Compound & Case & Functional & Remark & Result \\
\hline
vacuum-separated Hf$_{0.5}$Zr$_{0.5}$O$_2$ (101) slab containing 8 cation planes and constructed from the non-centrosymmetric orthorhombic structure (space group Pca2_1) & 1 H$_2$O adsorbed for every 37 Å² of each face, alternately stacked Hf and Zr planes, polar direction parallel to c & r²SCAN on r²SCAN+rVV10 geometries & not checked against measurements; it may have no barrier to the lower form; sensitive to the arrangement of H; only metastable & vacuum level at the polarization's positive face minus that at its negative face -1.91 eV \\
intermediate in the gas-phase oxidative addition of H$_2$ to Ni(CO)$_3$ to give NiH$_2$(CO)$_3$ & singlet, both breaking and forming bonds present & ωB97X-D3(BJ) (ωB97X-V for some structures) & - & entropy at 298 K and 1 bar relative to the separated reactants -84.3 J/(mol K) \\
layered hexagonal GaN doped with 4.17 cat% Y, held flat & fully relaxed, single Ga$_{46}$Y$_2$N$_{48}$ SQS & r²SCAN+rVV10 & not checked against measurements & energy relative to the wurtzite phase 454.6 meV per formula unit \\
GaN & interstitial fluorine, most favourable atomic arrangement for each defect charge & HSE & not checked against measurements & transition level above the valence band top at a hydrostatic volume change of -1.5% (+1/-1) 0.699 eV; transition level above the valence band top at a hydrostatic volume change of +1.5% (+1/-1) 0.757 eV; transition level above the valence band top at -2% biaxial strain in the (001) plane (+1/-1) 0.755 eV; transition level above the valence band top at -1% strain under uniaxial stress along [100] in the most favourable orientation (+1/-1) 0.701 eV; transition level above the valence band top at +1% strain under uniaxial stress along [100] in the most favourable orientation (+1/-1) 0.695 eV \\
ruthenium (0001) bearing a complete H adlayer in the fcc positions & C atom (bonded to 3 H, and to 3 Ru of the surface) of intact adsorbed CH2, surface concentration Γ = 0.99 nm⁻² & r²SCAN+rVV10 & a bond of the surface opens & bond length C-H 1.10 Å; shortest bond length C-Ru (to the surface) 2.32 Å; longest bond length C-Ru (to the surface) 2.33 Å; height above the adsorbate-free surface's top heavy atom 1.8 Å \\
a-Si$_2$N$_2$O & reaction Si-N + NH3 → Si-NH2 + H-N of one molecule with one Si-N bond, for one 1.79 Å Si–N bond chosen for its low-energy transition state, attacked Si coordinated by 4 N, leaving N by 3 Si, Si–N–Si angles 93° and 156° to that bond & rev-vdW-DF2 on r²SCAN+rVV10 geometries & the same calculation in r2SCAN+rVV10 missed its lab check on reaction energies; a learned potential made the glass & reaction energy (from the free gas and the empty glass, negative if favourable) -0.35 eV \\
otherwise clean Si(001)-2×1 & reaction SiHCl* → SiCl* + H* (decomposition of an adsorbed fragment; the group's H moves to a surface Si atom that is bonded to its site) bridging neighbouring atoms of two dimers in one row (Si and Si), 2.36 nm² cell & transition-state theory on RPBE//r²SCAN+rVV10 & r2SCAN+rVV10 missed its lab check on barriers; a spin crossing wasn't calculated; a state with two lone dangling bonds may have a lower, spin-polarized form & log10 of the rate constant of crossing the barrier in s⁻¹ (400 °C) 9.9; log10 of the rate constant of crossing the barrier in s⁻¹ (600 °C) 10.7; log10 of the rate constant of crossing the barrier in s⁻¹ (800 °C) 11.2; log10 of the rate constant of crossing the barrier in s⁻¹ (1000 °C) 11.5 \\
bare CoSi$_2$(111) slab whose topmost trilayer is Si–Co–Si & C atom (bonded to O and Co, and to Co of the surface) of intact adsorbed CoCp(CO)2, surface concentration Γ = 0.91 nm⁻² & r²SCAN on r²SCAN+rVV10 geometries & partly dissociated, with a bond stretched by over 18% & Bader charge of C (ground state) 0.72 e; Bader charge of C (with the core hole, counting its charge) 0.03 e; adsorbate's gain of Bader electrons with the core hole (which overstates the charge transfer) 1.04 \\